Computed values

r²SCAN with HSE06 band edges gives the point defect N_O in PbB4O7 (Pmn21) (site 4b, x/a = 0.22, y/b = 0.87, z/c = 0.32) a trap level E_t − E_v (0/-1) of 1.62 eV and a trap depth E_c − E_t (0/-1) of 4.01 eV.
HSE06 hybrid DFT predicts that the (V_O–H_i) defect complex in Cu2O (Pn-3m) (remark: the atom fills the vacancy) has a trap level E_t − E_v (+1/-1) of 1.31 eV and a trap depth E_c − E_t (+1/-1) of 0.72 eV.
r²SCAN with HSE06 band edges gives interstitial C in Al3BC3 (P63cm) a trap level E_t − E_v (+2/+1) of 0.48 eV, a trap depth E_c − E_t (+2/+1) of 2.09 eV, a trap level E_t − E_v (+1/-2) of 1.28 eV and a trap depth E_c − E_t (+1/-2) of 1.29 eV.
r²SCAN with HSE06 band edges predicts that Eu on Sr's site in SrTiN2 (P4/nmm) has a trap level E_t − E_v (+1/0) of 1.21 eV and a trap depth E_c − E_t (+1/0) of 0.75 eV.
HSE06 hybrid DFT gives the point defect Li_i in Mg3Sb2 (P-3m1) a trap level E_t − E_v (+1/0) of 0.62 eV and a trap depth E_c − E_t (+1/0) of 0.00 eV.
r²SCAN with HSE06 band edges predicts that N on O's site in BaMgO2 (P4/nmm) (site 2c at 0.25 0.25 0.66) has a trap level E_t − E_v (+1/0) of 1.09 eV, a trap depth E_c − E_t (+1/0) of 3.10 eV, a trap level E_t − E_v (0/-1) of 2.52 eV and a trap depth E_c − E_t (0/-1) of 1.67 eV.
HSE06 hybrid DFT gives Au on Si's site next to Sn on Si's site in diamond cubic Si (Fd-3m) (remark: at or just beyond a band edge in HSE06) a trap level E_t − E_v (+2/+1) of -0.08 eV and a trap depth E_c − E_t (+2/+1) of 1.22 eV.
r²SCAN with HSE06 band edges gives the point defect V_B in w-BN a trap level E_t − E_v (-2/-3) of 3.71 eV and a trap depth E_c − E_t (-2/-3) of 2.82 eV.